Simulation summary

## SiHI2(ads) on the mixed Si–Ti termination of C54-TiSi2(131) (unit cell edges a < b < c)
RPBE//rev-vdW-DF2 results
remark: the same calculation in rev-vdW-DF2 missed its lab check; some starts fell apart, so it may be short-lived
formation energy E_f with respect to gaseous HI, SiH4 and H2: -2.61 eV

## one added water molecule (whole or as two hydroxyls) in amorphous Ga-Zn oxide (Ga:Zn = 1:1), mean over sites beside voids, Fermi level at the conduction band minimum, against water vapour
DD-PBE0 results
remark: a learned potential made the glass; not checked against measurements, and a related check on crystals missed; without dispersion
formation energy, charge 0, as two hydroxyls: -0.76 eV
formation enthalpy, charge 0, molecule intact: -0.38 eV

## MoCp(NO) adsorbed on Mo(111)
RPBE//rev-vdW-DF2 results
remark: the same calculation in rev-vdW-DF2 missed its lab check; some starts fell apart, so it may be short-lived
formation energy relative to Mo(s), CH4(g), NH3(g), H2O(g) and H2(g): 6.95 eV

## O interstitial in amorphous Ga-Zn-O (Ga:Zn = 5:1), site hosting a peroxide anion at net defect charge 0, cation–O distances 1.98 Å (Ga) and 2.02 Å (Zn) for one atom, 1.89 Å (Ga) and 2.06 Å (Zn) for the other, electron chemical potential at the CBM, ½O2 reference state
DD-PBE0 results
remark: a learned potential made the glass; not checked against measurements, and a related check on crystals missed; one site in one model; includes a lasting rearrangement of the glass
defect formation energy E^f[X^q] for q = 0: 0.83 eV

## AlI2 on Al/Cu-terminated θ-CuAl2(101)
RPBE//rev-vdW-DF2 results
remark: the same calculation in rev-vdW-DF2 missed its lab check
reaction energy of formation from solid aluminum, gaseous HI and gaseous H2: -2.39 eV

## chlorine substituting for oxygen in amorphous indium gallium zinc oxide (In:Ga:Zn = 1:1:2), O site with nearest neighbors before doping at 1.93, 2.01, 2.11 Å (Zn) and 2.08 Å (In), E_C − E_F = 0, energies referred to ½Cl2 and ½O2
DD-PBE0 results
remark: a learned potential made the glass; not checked against measurements; one site in one model; includes a lasting rearrangement of the glass
defect formation energy E^f[X^q] for q = +1: 1.54 eV

## interstitial O near the a-HfO2/a-In2O3 interface, 1.1 Å into the amorphous In2O3 from interface 2, bonded to 2 In + 1 O at charge +2, bonded to 1 Hf + 3 In at charge -2, Fermi level at the VBM of amorphous In2O3, against O2 molecules
HSE06 results
remark: one site in one model; includes a wider rearrangement of the stack; not converged with the cell's size; not checked against measurements
E^f (q = -2): 4.46 eV

## adsorbed RhCl(CO) on RhAl(110) (mixed Al/Rh termination, Cl precoverage 4.0 nm⁻²), slab area 1.01 × 10⁻¹⁴ cm² per cell
RPBE//rev-vdW-DF2 results
remark: the same calculation in rev-vdW-DF2 missed its lab check on clean surfaces; the layer rearranges into a higher form than its reference, and a lower one may exist
formation energy relative to Rh(s), CH4(g), H2O(g), HCl(g) and H2(g): 1.08 eV
E_ads − E_ads(clean surface), positive if weaker: 0.33 eV